Calculated properties

According to a mean-field microkinetic model on rev-vdW-DF2 (worse than guessing on published processes), thermal ALD of Ti5Si3 on Si/Ti-terminated Ti5Si3(0001) from TiF4, then SiH4, then H2 (doses: 10 Pa for 2 s then 100 Pa for 10 s then 100 Pa for 10 s, with 5 s purges) (remark: this model missed its lab check; some by-products' volatility is assumed; whether it grows is reversed if a metal atom can join or leave the film with one halogen; self-limited growth, off the film's composition; the amount may depend on the film's assumed reach) has a net Si growth per cycle (400 °C) of 26 atoms/nm² and a net Ti growth per cycle (400 °C) of 13 atoms/nm².

According to a mean-field microkinetic model on r²SCAN+rVV10//rev-vdW-DF2 (worse than guessing on published processes), thermal ALD of TiSi2 on Si/Ti-terminated C54-TiSi2(131) (axes a < b < c) from Ti(N(CH3)2)2Cl2, then SiH2Cl2 (doses: 10 Pa for 2 s then 100 Pa for 10 s, with 5 s purges) (remark: this model missed its lab check; growth from the precursor alone may be false; the model has no sink for the precursor's carbon, so any that stays limits growth; some by-products' volatility is assumed; saturation is unsure, as dense layers rebuild the surface; no growth of TiSi2, with solid C favoured; that may be false, as this functional puts deposition too far uphill) has a net Si growth per cycle (200 °C) of 0.00 atoms/nm² and a net Ti growth per cycle (200 °C) of 0.00 atoms/nm².